Calculated properties

* Co₂Ir (Cm, No. 8): r2SCAN mean energy of a set of vacancies 1.81 eV